According to PBEsol+D3, MgSnSeO6 [P312] has an enthalpy of formation of -1.34 eV atom⁻¹.
At the LDA level, AgZn2InO4 [I-42m] shows an enthalpy of formation of -1.47 eV atom⁻¹.